Simulation summary

compound & space group & method & remark & average Y-site bond length (first coordination sphere) [Å] \\
\hline
Y3Te2S2 & C2/m, No. 12 & GGA-PBEsol & doubtful: a label or description may not fit the structure that was computed & 2.815 \\
Y4SiO8 & C2/m, No. 12 & r²SCAN & - & 2.264 \\
YSeF & C2/m, No. 12 & r2SCAN+D3(BJ) & - & 2.308 \\
Y2Zn2Cu & C2/m & GGA-PBEsol & - & 3.246 \\
Y2Sr2O2S3 & C2/m, No. 12 & r²SCAN & - & 2.063 \\